1. Hf (space group P6$_3$/mmc), migration of the Si interstitial: optB86b-vdW on r2SCAN geometries (remark: not checked against measurements) solution energy at the highest saddle (against bulk Si) 1.81 eV
2. Ti (space group P63/mmc), Ir migration by the interstitial mechanism: PBEsol on r2SCAN geometries (remark: not checked against measurements) solution energy at the highest saddle (against bulk Ir) 0.65 eV